| crystal | symmetry | method | remark | formation energy [eV/atom] |
|---|---|---|---|---|
| monoclinic NbWTiC₃ | Cm | DFT (PBEsol) | - | -0.20 |
| ZrPtGe | P63mc | r2SCAN meta-GGA | - | -1.05 |
| monoclinic Zn₄Sn₂TeSe₅ | C2/m | r2SCAN meta-GGA | - | -0.43 |
| Sr2GaAl7 | P-4m2 | DFT (PBEsol) | - | -0.25 |
| trigonal Lu₂HfN₃ | P-3m1 | PET-OMat-S (machine-learned potential) | - | -1.94 |
| Zr3TiV2C6 | P3m1 | optPBE-vdW | - | -0.74 |
| tetragonal Ba₂PdAgC | P4/mmm | DFT-LDA | - | -0.06 |
| rhombohedral LuInB₂O₆ | R-3 | OFR2 | - | -2.62 |
| tetragonal VCu₂Zn | P4/mmm | r2SCAN meta-GGA | - | 0.01 |
| WN2 | P6422 | r²SCAN+D3(BJ) | - | -0.28 |
| La2SSeH2 | P-3m1 | MACE-MPA-0+D3(BJ) (machine-learned potential) | - | -1.71 |
| NaCd2InSeS3 | Cm | DFT (PBEsol) | - | -0.72 |
| Rb2LuGaBr6 | R-3 | DFT-LDA | - | -1.82 |
| rhombohedral Rb₄SSe | R-3m | DFT-LDA | doubtful: it includes the strain energy of another functional's geometry | -1.12 |
| orthorhombic Zr₂Ta₃Al | Cmmm | HSE06 hybrid DFT | - | 0.00 |
| LiSrP | R-3m | DFT (PBEsol) | - | -0.89 |
| monoclinic MgCd₂AsClI₂ | Pm | r²SCAN+D3(BJ) | doubtful: it includes the strain energy of another functional's geometry | -0.93 |
| orthorhombic CaMgS₂ | Cmcm | DFT (PBEsol) | - | -1.76 |
| cubic CuAl₃ | Pm-3n | PET-OMAD-S (machine-learned potential) | - | 0.03 |
| orthorhombic Ca₂EuLa₃Zn₃In₃ | Imm2 | HSE06 hybrid DFT | - | -0.45 |
| cubic CsRbZnTe | F-43m | r2SCAN meta-GGA | - | -0.64 |
| La3ScO | Pm-3m | HSE06 hybrid DFT | - | -1.15 |
| monoclinic HfTiSe₄ | P2₁ | rVV10 | doubtful: it includes the strain energy of another functional's geometry | -1.01 |
| trigonal In₂Ga₂STe₃ | P3m1 | rVV10 | - | -0.37 |